DFT results

MgCdZn4Se4STe (P1)
functional: DFT (r2SCAN)
average distance from Cd to its 4 nearest neighbors: 2.626 angstrom